At the r2SCAN+rVV10 with HSE06 band edges level, Pt (111) [Fm-3m] on a Cs$_{2}$ZrCl$_{6}$ (111) [Fm-3m] substrate (remark: this method failed a lab check: a barrier's change between two metals on one substrate) shows a φ$_{Bn}$ of 1.98 eV and a φ$_{Bp}$ of 2.95 eV. At the r2SCAN+rVV10 with HSE06 band edges level, TiN (100) [Fm-3m] on a Cs$_{2}$O (0001) [R-3m] substrate (remark: this method failed a lab check: a barrier's change between two metals on one substrate) shows a φ$_{Bn}$ of 1.66 eV and a φ$_{Bp}$ of 0.609 eV. At the r2SCAN+rVV10 with HSE06 band edges level, TiSi$_{2}$ (001) [Fddd] on a CaO (100) [Fm-3m] substrate (remark: this method failed a lab check: a barrier's change between two metals on one substrate) shows a φ$_{Bn}$ of 1.49 eV and a φ$_{Bp}$ of 3.82 eV. At the r2SCAN+rVV10 with HSE06 band edges level, Ru (10-11) [P6$_{3}$/mmc] on a CaAl$_{4}$O$_{7}$ (110) [C2/c] substrate, coincidence cell 2 (remark: this method failed a lab check: a barrier's change between two metals on one substrate) shows a φ$_{Bn}$ of 2.32 eV and a φ$_{Bp}$ of 3.56 eV. At the r2SCAN+rVV10 with HSE06 band edges level, Au (111) [Fm-3m] on a ZnRh$_{2}$O$_{4}$ (111) [Fd-3m] substrate (remark: this method failed a lab check: a barrier's change between two metals on one substrate) shows a φ$_{Bn}$ of 1.78 eV and a φ$_{Bp}$ of 1.15 eV. According to r2SCAN+rVV10 with HSE06 band edges, NdSb (100) [Fm-3m] on a CdO (100) [Fm-3m] substrate (remark: this method failed a lab check: a barrier's change between two metals on one substrate; 4f levels left out) has a φ$_{Bn}$ of -0.916 eV and a φ$_{Bp}$ of 1.79 eV. At the r2SCAN+rVV10 with HSE06 band edges level, ML ZrS$_{3}$ contacted by ZrSiTe (remark: this method failed a lab check: a barrier's change between two contacts, against spectra) shows a φ$_{Bn}$ of 0.291 eV and a φ$_{Bp}$ of 1.73 eV. At the r2SCAN+rVV10 with HSE06 band edges level, La (0001) [P6$_{3}$/mmc] on a RbO (011) [Immm] substrate (remark: this method failed a lab check: a barrier's change between two metals on one substrate) shows a φ$_{Bn}$ of 0.892 eV and a φ$_{Bp}$ of 2.61 eV. According to r2SCAN+rVV10 with HSE06 band edges, NbN (10-10) [P-6m2] on a SrTiO$_{3}$ (100) [Pm-3m] substrate (remark: this method failed a lab check: a barrier's change between two metals on one substrate) has a φ$_{Bn}$ of 0.546 eV and a φ$_{Bp}$ of 2.79 eV. At the r2SCAN+rVV10 with HSE06 band edges level, Mg (10-10) [P6$_{3}$/mmc] on an AlN (10-10) [P6$_{3}$mc] substrate, coincidence cell 3 (remark: this method failed a lab check: a barrier's change between two metals on one substrate) shows a φ$_{Bn}$ of 2.78 eV and a φ$_{Bp}$ of 2.87 eV. Measurements on Mg on AlN find a Schottky barrier for electrons of 1.64 eV (film, counter-electrode). At the r2SCAN with HSE06 band edges level, the Ru–ZnS (110) interface (remark: this method failed a lab check: a barrier's change between two contacts on one III–V crystal; this method failed a lab check: a barrier's change between two nitrides or other such compounds on Si or Ge) shows a φ$_{Bn}$ of 1.34 eV and a φ$_{Bp}$ of 2.02 eV. According to r2SCAN+rVV10 with HSE06 band edges, Pt (001) on top of Mg$_{2}$SiO$_{4}$ (100) has a φ$_{Bn}$ of 4.18 eV. At the r2SCAN+rVV10 with HSE06 band edges level, monolayer GeS on Pt(111) (remark: the sheet didn't stay whole; this method failed a lab check: a barrier's change between two contacts, against spectra) shows a φ$_{Bn}$ of 1.19 eV and a φ$_{Bp}$ of 1.21 eV. At the r2SCAN+rVV10 with HSE06 band edges level, ML HfSe$_{2}$ contacted by Ca$_{2}$N (remark: this method failed a lab check: a barrier's change between two contacts, against spectra) shows a φ$_{Bn}$ of 0.0672 eV and a φ$_{Bp}$ of 1.07 eV. At the r2SCAN with HSE06 band edges level, the HfSi–ZnS (110) interface (remark: this method failed a lab check: a barrier's change between two contacts on one III–V crystal; this method failed a lab check: a barrier's change between two nitrides or other such compounds on Si or Ge) shows a φ$_{Bn}$ of 0.241 eV and a φ$_{Bp}$ of 3.12 eV. At the r2SCAN+rVV10 with HSE06 band edges level, MnAs (10-11) [P6$_{3}$/mmc] on a Li$_{3}$P (0001) [P6$_{3}$/mmc] substrate (remark: this method failed a lab check: a barrier's change between two metals on one substrate) shows a φ$_{Bn}$ of 0.187 eV and a φ$_{Bp}$ of 1.10 eV. According to r2SCAN+rVV10 with HSE06 band edges, Im-3m Fe(110) on Fm-3m NaCl(100), fit 2 (remark: this method failed a lab check: a barrier's change between two metals on one substrate) has a φ$_{Bn}$ of 2.26 eV and a φ$_{Bp}$ of 4.43 eV. At the r2SCAN+rVV10 with HSE06 band edges level, IrO$_{2}$ (101) [P4$_{2}$/mnm] on a ZrO$_{2}$ (110) [P2$_{1}$/c] substrate (remark: this method failed a lab check: a barrier's change between two metals on one substrate) shows a φ$_{Bn}$ of 2.56 eV and a φ$_{Bp}$ of 2.64 eV. According to r2SCAN+rVV10 with HSE06 band edges, FeRh (110) [Pm-3m] on a MoSe$_{2}$ (0001) [P6$_{3}$/mmc] substrate (remark: this method failed a lab check: a barrier's change between two metals on one substrate) has a φ$_{Bn}$ of 0.622 eV and a φ$_{Bp}$ of 0.779 eV. According to r2SCAN+rVV10 with HSE06 band edges, Fm-3m Pt(111) on Pnma YAlO3(100) (remark: this method failed a lab check: a barrier's change between two metals on one substrate) has a φ$_{Bn}$ of 3.83 eV and a φ$_{Bp}$ of 3.52 eV. According to r2SCAN+rVV10 with HSE06 band edges, ML WS$_{2}$ contacted by As (01-12) (remark: this method failed a lab check: a barrier's change between two contacts, against spectra) has a φ$_{Bn}$ of 0.633 eV and a φ$_{Bp}$ of 1.43 eV. At the r2SCAN with HSE06 band edges level, the NbSi$_{2}$–CdSe (0001) interface (remark: this method failed a lab check: a barrier's change between two contacts on one III–V crystal; this method failed a lab check: a barrier's change between two nitrides or other such compounds on Si or Ge) shows a φ$_{Bn}$ of -0.275 eV and a φ$_{Bp}$ of 1.69 eV. At the r2SCAN+rVV10 with HSE06 band edges level, LaGa$_{2}$ (0001) [P6/mmm] on a BeO (10-10) [P6$_{3}$mc] substrate (remark: this method failed a lab check: a barrier's change between two metals on one substrate) shows a φ$_{Bn}$ of 3.86 eV and a φ$_{Bp}$ of 5.74 eV. According to r2SCAN+rVV10 with HSE06 band edges, I41md TaP(001) on P42/mnm ZnSb2O6(100) (remark: this method failed a lab check: a barrier's change between two metals on one substrate) has a φ$_{Bn}$ of -0.528 eV and a φ$_{Bp}$ of 3.34 eV.